We ran r2SCAN+rVV10 on PbSn3Te4(110) [Pm-3m, no. 221] (a half layer of Sn2Te2 termination above PbSnTe2) and found that its surface energy per unit area is 0.40 J/m². When the (001) surface of CaAgVO4 [Pnma] (ending in half a plane of O over half a plane of O, Ag, V, 2 O, Ca, Ca, 2 O, V, Ag and 2 O) is calculated with r2SCAN, the surface energy per unit area is 0.61 J/m². We ran r2SCAN on Lu3CuO6(1-10) [P-1, no. 2] (O termination above O and O) and found that its surface energy per unit area is 1.02 J/m². We ran r2SCAN on MnAu4(110) [I4/m, no. 87] (Au termination above Au and Mn) and found that its surface energy per unit area is 1.20 J/m². We ran r2SCAN on Dion–Jacobson RbLaNb2O7(010) [Imma, no. 74] (a half layer of Rb termination above O) and found that its surface energy per unit area is 0.26 J/m². We ran r2SCAN on HfNiGe(100) [Pnma, no. 62] (Hf termination above Ni) and found that its surface energy per unit area is 2.43 J/m². When the (001) surface of La3VO5(OH)3 [P21/m] (ending in 2 O over OH3) is calculated with r2SCAN+U, the surface energy per unit area is 0.60 J/m². When YIrGe2(100) [Immm, no. 71] (YIrGe2 termination above YIrGe2) is calculated with r2SCAN, the surface energy per unit area is 1.53 J/m².